compound, space group, system, theory, Sn isomer shift relative to CaSnO₃ or SnO₂ [mm/s], tin quadrupole splitting Δ [mm/s], electric field gradient (EFG) Vzz at tin nuclei [×10²¹ V/m²], ηQ(Sn)
cubic Cu₆SnO₈, Fm3̄m, 119Sn Mössbauer spectroscopy, r2SCAN, 0.38, 0.00, 0.05, 0.00